Q: What does r2SCAN+U give for BaBiCoO4 [P-1]?
A: The field gradient Vzz (Ba) is 12.9 ×10²¹ V/m², the field gradient's asymmetry (Ba) is 0.71, the quadrupole coupling size (Ba) is 73.4 MHz, the highest NQR line (Ba) is 39.7 MHz, the field gradient Vzz (Bi) is -68.1 ×10²¹ V/m² and the field gradient's asymmetry (Bi) is 0.48.

Q: What does r2SCAN meta-GGA give for HfTi4In3 [P4/mmm]?
A: The mean Bader basin volume (Hf) is 20.5 Å³, the mean Bader basin volume (Ti) is 14.7 Å³ and the mean Bader basin volume (In) is 25.3 Å³.

Q: What does r2SCAN meta-GGA give for PdTa3S6 [P6_3/mcm]?
A: The sizes of spin moments (with spin-orbit coupling, Pd) is 0.41 μB and the net spin moment (with spin-orbit coupling) is 1.03 μB per formula unit.

Task: estimate the r2SCAN+U+rVV10 result for WOCl3 [P4_2/mnm].
Answer: sizes of spin moments (with spin-orbit coupling, W) 0.39 μB

Task: estimate the r2SCAN meta-GGA result for CsK3Sb2O5 [Cm].
Answer: mean Bader basin volume (Cs) 35.7 Å³, mean Bader basin volume (K) 21.0 Å³, mean Bader basin volume (Sb) 28.1 Å³ and mean Bader basin volume (O) 19.1 Å³

Task: estimate the r2SCAN meta-GGA result for Sc6Te3SeS2 [C2/m].
Answer: reflectance (450 nm) 24 %, reflectance (550 nm) 37 %, reflectance (633 nm) 45 % and reflectance (650 nm) 45 %

Task: estimate the r2SCAN meta-GGA result for Fe2Rh4InAl [P4/mmm].
Answer: interband ε2 (0.5 eV) 17, interband ε2 (0.75 eV) 18, interband ε2 (1 eV) 17, interband ε2 (1.25 eV) 18, interband ε2 (1.5 eV) 25 and interband ε2 (2 eV) 28

Q: What does r2SCAN meta-GGA give for Zr6Pd16Al7 [Fm-3m]?
A: The colour CIELAB (L*) is 80, the colour CIELAB (a*) is 0.00, the colour CIELAB (b*) is 1 and the colour CIELAB (C*) is 1.

Task: estimate the r2SCAN+U result for Ca2NiPtO6 [P21/c].
Answer: states at the Fermi level per eV per atom of its element (Ca 3d) 0.052, states at the Fermi level per eV per atom of its element (Ni 3d) 0.22, states at the Fermi level per eV per atom of its element (Pt 5d) 1.21 and states at the Fermi level per eV per atom of its element (O 2p) 0.42

Q: What does r2SCAN meta-GGA give for Fe2RhSn [F-43m]?
A: The nearest neighbours (Fe–Fe) is 2.65 Å, the nearest neighbours (Fe–Rh) is 2.65 Å and the nearest neighbours (Fe–Sn) is 2.65 Å.

Task: estimate the r2SCAN meta-GGA result for Pt15AlSn4 [P4/mmm].
Answer: mean Bader basin volume (Pt) 17.4 Å³, mean Bader basin volume (Al) 5.3 Å³ and mean Bader basin volume (Sn) 13.5 Å³

Task: estimate the r2SCAN meta-GGA result for ZrPd2Pt5 [I4/mmm].
Answer: reflectance (450 nm) 55 %, reflectance (550 nm) 65 %, reflectance (633 nm) 70 % and reflectance (650 nm) 70 %

Task: estimate the GW (G₀W₀@r2SCAN) result for alpha-WO3 [P4/ncc].
Answer: computed band gap 2.4 eV
In the lab, WO3 (phase not stated) shows a band gap of 2.7 eV (indirect, approximate).

Task: estimate the r2SCAN meta-GGA result for Ac2SbH3 [C2/m].
Answer: hole mass (at 12° from a) 0.57 m_e, hole mass (along b) 0.99 m_e and hole mass (at 12° from the normal to the ab plane) 1.1 m_e

Task: estimate the r2SCAN meta-GGA result for Ca2FeNi3As4 [P-4m2].
Answer: field gradient Vzz (Ca) 0.46 ×10²¹ V/m², field gradient's asymmetry (Ca) 0.05, quadrupole coupling size (Ca) 0.458 MHz, highest NQR line (Ca) 0.098 MHz, field gradient Vzz (Fe) -1.14 ×10²¹ V/m² and field gradient's asymmetry (Fe) 0.00

Task: estimate the r2SCAN meta-GGA result for Y3Cu [Immm].
Answer: mean Bader basin volume (Y) 23.5 Å³ and mean Bader basin volume (Cu) 32.8 Å³

Task: estimate the r2SCAN+rVV10 result for C6H6Br2O3 [C2/c].
Answer: mean Bader charge (C) 0.19 e, mean Bader charge (H) 0.46 e, mean Bader charge (O) -1.24 e and mean Bader charge (Br) -0.06 e

Task: estimate the r2SCAN+rVV10 result for Ca2In2Bi3 [C2/m].
Answer: mean interband ε2 from 800 to 2500 nm 8.8

Q: What does r2SCAN+rVV10 give for AgPtSe4 [Imma]?
A: The nearest neighbours (Se–Se) is 2.34 Å, the nearest neighbours (Pt–Se) is 2.49 Å and the nearest neighbours (Ag–Se) is 2.50 Å.

Task: estimate the r2SCAN+rVV10 result for CuIn2Se4 [C2/m].
Answer: quadrupole coupling size (In) 189 MHz and highest NQR line (In) 31.4 MHz

Q: What does r2SCAN+rVV10 give for Sr3SbP [P2_1/c]?
A: The mean Bader basin volume (Sr) is 22.4 Å³, the mean Bader basin volume (Sb) is 57.7 Å³ and the mean Bader basin volume (P) is 45.1 Å³.

Task: estimate the r2SCAN meta-GGA result for Cr2AlC [R-3m].
Answer: field gradient Vzz (Cr) 1.32 ×10²¹ V/m², field gradient's asymmetry (Cr) 0.00, quadrupole coupling size (Cr) 4.80 MHz, highest NQR line (Cr) 2.40 MHz, field gradient Vzz (Al) -4.10 ×10²¹ V/m² and field gradient's asymmetry (Al) 0.00

Task: estimate the r2SCAN meta-GGA result for LaEr3S6 [P2_1/m].
Answer: mean Bader basin volume (La) 20.5 Å³, mean Bader basin volume (Er) 14.9 Å³ and mean Bader basin volume (S) 28.3 Å³

Task: estimate the r2SCAN meta-GGA result for SrTm2S4 [Pnma].
Answer: mean Bader charge (Sr) 1.56 e, mean Bader charge (Tm) 1.99 e and mean Bader charge (S) -1.39 e